compound; space group; system; functional; result; lab value
SiO2; I212121, No. 24; -; r2SCAN0; computed band-gap energy 8.94 eV; SiO2 (quartz, P3121): band gap 9.0 eV (approximate)
Li5MnN4; Pmmn; compare: mixture; RPBE against the same mixture; RPBE formation energy with respect to the mixture of competing phases -31 meV atom⁻¹; -
stannite CdAg2GeSe4; I-42m, No. 121; -; G0W0@r2SCAN; "smallest direct quasiparticle gap from G0W0 on top of r2SCAN 0.74 eV; smallest vertical gap minus band gap by single-shot GW on r2SCAN orbitals 0.00 eV"; -
La3Sb2Te3; P63/mcm, No. 193; -; GGA-PBE; "ρ 6.67 g/cm3; signed distance to the hull of all other phases (positive above) 115 meV atom⁻¹; cohesion energy 4.43 eV per atom; total density of states (TDOS) at EF 0.77 per eV per atom"; -
Bi3MnSr4O; P4/nmm, No. 129; -; r²SCAN; "ρ 6.24 g/cm3; signed distance to the hull of all other phases (positive above) 106 meV atom⁻¹; cohesion energy 3.49 eV per atom; total density of states (TDOS) at EF 0.27 per eV per atom"; -
In3Rb2; I4/mmm, No. 139; -; r²SCAN; "rigidity modulus 12 GPa; Young's modulus (Y) 31 GPa"; -
FeCoCsO4; P31c, No. 159; -; r2SCAN+U; cell volume per atom 18.3 A^3/atom; -
AuScSi; P-6m2, No. 187; -; r²SCAN; bulk modulus 125 GPa; -